Calculated properties

Crystal; System; Theory; Remark; Result
clean TiN(100); "reaction [C2H5O]* + Ru(chd)(CO)3 → [C2H5O]Ru(chd)(CO)2* + CO (Ru(chd)(CO)3 = tricarbonyl(1,3-cyclohexadiene)ruthenium) at a full inhibitor layer of ethanol (bound by EtOH → C2H5O* + ½ H2; 6.7 per nm²), 1.78 nm² supercell, gas pressure 10 Pa"; transition-state theory on r2SCAN+rVV10; "not checked against measurements; from a constrained structure, not a true saddle; its electronic state is in doubt; with estimated vibrations"; "log10 of the forward prefactor in s⁻¹ at 250 °C, with the adsorbed state as the initial state 12.3; log10 of the forward rate constant from the adsorbed state (s⁻¹) at 250 °C -40.6"
clean Ru(0001); "reaction Ru(tmm)(CO)3 → Ru(tmm)(CO)2* + CO* (Ru(tmm)(CO)3 = tricarbonyl(trimethylenemethane)ruthenium) at a full inhibitor layer of imidazole (bound by imidazole → C3H3N2* + ½ H2; 4.4 per nm²), 1.57 nm² supercell, gas pressure 10 Pa"; transition-state theory on r2SCAN+rVV10; "not checked against measurements; a spectator ligand has slipped on or left its metal; the inhibitors move aside, over an unknown barrier; with estimated vibrations"; "log10 of the forward prefactor in s⁻¹ at 250 °C, with the adsorbed state as the initial state 12.5; log10 of the forward rate constant from the adsorbed state (s⁻¹) at 250 °C -11.1"
bare W(110); "reaction Hf(NMe2)4 → Hf(NMe2)3* + NMe2* (Hf(NMe2)4 = tetrakis(dimethylamido)hafnium) at a full inhibitor layer of (3-aminopropyl)triethoxysilane (bound by APTES → SiC7H18NO2* + C2H5O*; 1.3 per nm²), 1.48 nm² cell, gas at 10 Pa"; transition-state theory on r2SCAN+rVV10; "not checked against measurements; an unconfirmed saddle; the reference layer relaxed to a lower form; with estimated vibrations"; "log10 of the forward prefactor in s⁻¹ at 250 °C, with the adsorbed state as the initial state 8.2; log10 of the forward rate constant from the adsorbed state (s⁻¹) at 250 °C -17.9"
clean Cu(111); reaction Ru(C6H6)(chd) → Ru(chd)* + C6H6* (Ru(C6H6)(chd) = (benzene)(1,3-cyclohexadiene)ruthenium), 0.88 nm² supercell, gas pressure 10 Pa; transition-state theory on r2SCAN+rVV10; "this method missed its lab check on sticking probabilities; from a constrained structure, not a true saddle; with estimated vibrations"; "log10 of the forward prefactor in s⁻¹ at 250 °C, with the adsorbed state as the initial state 12.6; log10 of the forward rate constant from the adsorbed state (s⁻¹) at 250 °C -3.5"
amorphous HfO2 surface with an OH density of 6.7 nm⁻²; "reaction O-H* + Hf(NMe2)4 → O-Hf(NMe2)3* + HNMe2 (Hf(NMe2)4 = tetrakis(dimethylamido)hafnium) at a full inhibitor layer of octylphosphonic acid (bound by OctPO3H2 + OH* → PC8H17O3* + H* + H2O; 5.0 per nm²), less one molecule per cell,, 1.19 nm² supercell, gas pressure 10 Pa"; transition-state theory on r2SCAN+rVV10; "not checked against measurements; from a constrained structure, not a true saddle; one patch of a glass that a learned potential made; the reference layer relaxed to a lower form; with estimated vibrations"; "log10 of the forward prefactor in s⁻¹ at 250 °C, with the adsorbed state as the initial state 9.9; log10 of the forward rate constant from the adsorbed state (s⁻¹) at 250 °C -41.7"
amorphous Al2O3 surface with an OH density of 7.2 nm⁻²; "reaction O-H* + MoCl5 → O-MoCl4* + HCl at a full inhibitor layer of octylphosphonic acid (bound by OctPO3H2 → OctPO3H2*; 4.5 per nm²), less one molecule per cell,, 1.11 nm² supercell, gas pressure 10 Pa"; transition-state theory on r2SCAN+rVV10; "not checked against measurements; from a constrained structure, not a true saddle; one patch of a glass that a learned potential made; the reference layer relaxed to a lower form; the slab has a lower form; the true top may be higher; with estimated vibrations"; "log10 of the forward prefactor in s⁻¹ at 400 °C, with the adsorbed state as the initial state 10.3; log10 of the forward rate constant from the adsorbed state (s⁻¹) at 400 °C 1.7"
amorphous SiO2 surface with an OH density of 4.1 nm⁻²; "reaction O-[C3H9Si]* + Ru(acac)2(CO)2 → O-Ru(acac)(CO)2* + [C3H9Si]acac (Ru(acac)2(CO)2 = bis(acetylacetonato)dicarbonylruthenium) at a full inhibitor layer of (dimethylamino)trimethylsilane (bound by SiMe3(NMe2) + H* → SiC3H9* + C2H7N; 2.8 per nm²), less one molecule per cell,, 1.45 nm² supercell, gas pressure 10 Pa"; transition-state theory on r2SCAN+rVV10; "not checked against measurements; a higher saddle may lie on the way; crowded by its periodic images; one patch of a glass that a learned potential made; the slab has a lower form; with estimated vibrations"; "log10 of the forward prefactor in s⁻¹ at 250 °C, with the adsorbed state as the initial state 11.1; log10 of the forward rate constant from the adsorbed state (s⁻¹) at 250 °C -18.1"